Crystal	System	Theory	Remark	Broken backbonds per supercell
Ge(111), with one H on each top Ge atom, after adsorbing 1.6 HCl per nm²	1.25 nm² cell	r²SCAN+rVV10	a rebuilt layer, which a real surface needn't reach	1
Ag(111) + 1.2 F/nm² (adsorbed on the bare surface)	0.86 nm² cell	r²SCAN+rVV10	-	0